PBE+D3(BJ) predicts that InGa5Se4S2 (space group Cm) (+3.6% biaxial strain in the (100) plane) has an electron effective mass of 0.12 m₀. DFT (LDA) predicts that SrCaZr2O6 (space group P4/mmm) has an atomic volume of 13.6 Å^3/atom.